| compound | symmetry | case | functional | remark | magnetic moment [Bohr magnetons per atom] |
|---|---|---|---|---|---|
| Eu2Mg4SiGe3 | #38 | - | DFT-PBEsol | - | 1.40 |
| (1 0 0)-oriented U2Pt2In surface | #136 | slab thickness = 3.7 Å | DFT (LDA) | - | 0.56 |
| Pd7Ni5 | - | (100) film, about 11 Å thick | hybrid DFT (HSE06) | - | 0.61 |
| PrCoGe3 | #107 | - | EV93 | - | 0.45 |
| MoIr | - | film, in (110) orientation,, ~10 Å slab cut parallel to {100} of the cubic parent structure, with Co occupying the outermost Ir sites | PBEsol+SOC | doubtful | 0.12 |
| Ba2SrMnO6 | #225 | - | vdW-DF | - | 0.12 |
| Pt8Pd | - | (110) film, about 12 Å thick ({100} on the underlying cubic axes), with Ni for the outermost Pt | HSE12s | - | 0.74 |
| (1 0 0)-oriented Ba2CuGe2O7 surface | #113 | slab thickness = 4.2 Å | r2SCAN+rVV10 | - | 0.08 |